Simulation summary

interstitial gallium impurity in amorphous hydrogenated silicon-rich nitride (SiN:H, 13% H), ground-state site in each structural model, averaged over models by PBEsol on r2SCAN geometries (remark: not checked against measurements; the glass is a bond-switching model) -> (+/0) CTL above the VBM 1.56 eV
hydroxylated monoclinic HfO2(-111), with 2.3 terminal OH, 2.3 bridging OH and 2.3 H2O per nm², C atom (bonded to H and 2 C) of intact adsorbed acetylacetone (enol), coverage 0.76 per nm² by HSE06 ΔSCF on r2SCAN+rVV10 geometries (remark: not checked against measurements; at best metastable, as a reacted form is lower) -> C 1s binding energy shift relative to C bonded to H and 2 C in gas-phase acetylacetone 0.29 eV
monoclinic gallium oxide, (Li_{Ga}–Hᵢ) defect complex, charge 0, spin 1/2, on the Ga site with 4 O at a mean 1.84 Å, about C1 symmetry, nucleus: H with 1 O at 0.97 Å, part of the defect, 3.36 Å from the atom with the most spin by HSE06 -> isotropic component of the ¹H hyperfine tensor -0.29 MHz, axial component b of the ¹H hyperfine tensor (with A∥ = a + 2b) 1.70 MHz, Voronoi atomic spin population ρ 0.000 electrons
surface reaction Ir(acac)(CO)₂* → Ir(CH₃C(O)CC(CH₃)O)(CO)₂* + H* on the Ir(211) surface carrying 7.7 preadsorbed CO per square nanometre, 1.82 nm² cell, acac: acetylacetonate by harmonic transition-state theory on RPBE//rev-vdW-DF2 (remark: the barrier may be far too high, as the path may not begin at the reactant's lowest pose; may be too fast, as any rise to the separated fragments isn't counted) -> log10 γ (reaction probability per gas-phase collision with the surface, no blocking by the layer, 300 °C) -28.5